the (1̄01) twin boundary in monoclinic ZrO₂ was studied in r²SCAN (remark: not checked against measurements), where its separation energy per unit area with respect to the crystal's relaxed free surfaces equals 2.30 J/m2 and its work of separation of the perfect crystal along the grain boundary planes equals 2.97 J/m2.
Within r²SCAN, the Σ5 (430)/(100)[001] asymmetric tilt grain boundary in bcc Nb (remark: not checked against measurements; may depend on the cell's size) is found to have a separation energy per unit area with respect to the crystal's relaxed free surfaces of 3.47 J/m2.
hcp-Re symmetric tilt GB, GB plane (112̄4), tilt axis [11̄00] was studied in r²SCAN (remark: not checked against measurements), where its separation energy per unit area with respect to the crystal's relaxed free surfaces equals 5.64 J/m2 and its work of separation of the perfect crystal along the grain boundary planes equals 7.24 J/m2.
the Σ87 (11 -7 2)[11-2] symmetric tilt grain boundary in bcc W was studied in r²SCAN (remark: not checked against measurements), where its separation energy per unit area with respect to the crystal's relaxed free surfaces equals 4.90 J/m2 and its work of separation of the perfect crystal along the grain boundary planes equals 7.79 J/m2.
the Σ49 (9-14)[11-2] symmetric tilt grain boundary in fcc Al was studied in r²SCAN (remark: not checked against measurements), where its separation energy per unit area with respect to the crystal's relaxed free surfaces equals 1.61 J/m2 and its work of separation of the perfect crystal along the grain boundary planes equals 2.32 J/m2.
Within r²SCAN, Σ3 (221̄)/(001)[11̄0] ATGB in fcc Au (remark: not checked against measurements) is found to have a separation energy per unit area with respect to the crystal's relaxed free surfaces of 1.76 J/m2 and a work of separation of the perfect crystal along the grain boundary planes of 2.03 J/m2.
the Σ51 (117)[1-10] symmetric tilt grain boundary in diamond-cubic Si was studied in r²SCAN (remark: not checked against measurements; may depend on the cell's size), where its separation energy per unit area with respect to the crystal's relaxed free surfaces equals 2.80 J/m2.
the (10-11) twin boundary in WC-type MoP was studied in r²SCAN (remark: not checked against measurements), where its separation energy per unit area with respect to the crystal's relaxed free surfaces equals 3.19 J/m2 and its work of separation of the perfect crystal along the grain boundary planes equals 4.15 J/m2.
the Σ33 (441)[1-10] symmetric tilt grain boundary in rock-salt TiN was studied in r²SCAN (remark: not checked against measurements), where its separation energy per unit area with respect to the crystal's relaxed free surfaces equals 3.74 J/m2 and its work of separation of the perfect crystal along the grain boundary planes equals 6.06 J/m2.
the Σ5 (001) twist grain boundary in fluorite CoSi2 was studied in r²SCAN (remark: not checked against measurements; may include another fault beside the boundary; a lower structure may exist), where its separation energy per unit area with respect to the crystal's relaxed free surfaces equals 3.90 J/m2.
Within r²SCAN, hcp-Ti symmetric tilt GB, GB plane (112̄6), tilt axis [11̄00] (remark: not checked against measurements; r2SCAN puts another bulk phase lower; a lower structure may exist; may depend on the cell's size) is found to have a separation energy per unit area with respect to the crystal's relaxed free surfaces of 3.55 J/m2.
the Σ9 (110) twist grain boundary in fcc Rh was studied in r²SCAN (remark: not checked against measurements), where its separation energy per unit area with respect to the crystal's relaxed free surfaces equals 3.53 J/m2 and its work of separation of the perfect crystal along the grain boundary planes equals 5.21 J/m2.
hcp-Ru symmetric tilt GB, GB plane (101̄9), tilt axis [12̄10] was studied in r²SCAN (remark: not checked against measurements), where its separation energy per unit area with respect to the crystal's relaxed free surfaces equals 4.40 J/m2 and its work of separation of the perfect crystal along the grain boundary planes equals 6.20 J/m2.
the Σ5 (310)[001] symmetric tilt grain boundary in rock-salt TiC was studied in r²SCAN (remark: not checked against measurements), where its separation energy per unit area with respect to the crystal's relaxed free surfaces equals 2.47 J/m2 and its work of separation of the perfect crystal along the grain boundary planes equals 5.18 J/m2.
the (303̄2) twinning boundary in the WC-type phase of WC was studied in r²SCAN (remark: not checked against measurements), where its separation energy per unit area with respect to the crystal's relaxed free surfaces equals 4.40 J/m2 and its work of separation of the perfect crystal along the grain boundary planes equals 7.96 J/m2.
Within r²SCAN, the twin boundary on (404̄1) in WC-type TaN (remark: not checked against measurements; a lower structure may exist) is found to have a separation energy per unit area with respect to the crystal's relaxed free surfaces of 3.46 J/m2.
the Σ43 (556)[1-10] symmetric tilt grain boundary in bcc Ta was studied in r²SCAN (remark: not checked against measurements; a lower structure may exist; may depend on the cell's size), where its separation energy per unit area with respect to the crystal's relaxed free surfaces equals 4.58 J/m2.
the Σ99 (557)[1-10] symmetric tilt grain boundary in rock-salt MgO was studied in r²SCAN (remark: not checked against measurements), where its separation energy per unit area with respect to the crystal's relaxed free surfaces equals 5.80 J/m2 and its work of separation of the perfect crystal along the grain boundary planes equals 8.19 J/m2.
Within r²SCAN, the (212) twin boundary in monoclinic HfO₂ (remark: not checked against measurements) is found to have a separation energy per unit area with respect to the crystal's relaxed free surfaces of 2.26 J/m2 and a work of separation of the perfect crystal along the grain boundary planes of 3.81 J/m2.
the Σ5 (210)[001] symmetric tilt grain boundary in β-Sn was studied in r²SCAN (remark: not checked against measurements; r2SCAN puts another bulk phase lower), where its separation energy per unit area with respect to the crystal's relaxed free surfaces equals 0.82 J/m2.
the Σ83 (119)[1-10] symmetric tilt grain boundary in diamond-cubic C was studied in r²SCAN (remark: not checked against measurements; a lower structure may exist), where its separation energy per unit area with respect to the crystal's relaxed free surfaces equals 9.56 J/m2.
Within r²SCAN, the Σ3 (111)[1-10] symmetric tilt grain boundary in rock-salt ZrN (remark: not checked against measurements) is found to have a separation energy per unit area with respect to the crystal's relaxed free surfaces of 5.57 J/m2 and a work of separation of the perfect crystal along the grain boundary planes of 5.63 J/m2.
the Σ3 (771)/(113) asymmetric tilt boundary with a [11̄0] tilt axis in diamond-structured Ge was studied in r²SCAN (remark: not checked against measurements; a lower structure may exist), where its separation energy per unit area with respect to the crystal's relaxed free surfaces equals 2.26 J/m2.
the (213̄1) twin boundary in hafnium with the hexagonal close-packed structure was studied in r²SCAN (remark: not checked against measurements; may depend on the cell's size; the boundary is a wide layer), where its separation energy per unit area with respect to the crystal's relaxed free surfaces equals 3.21 J/m2.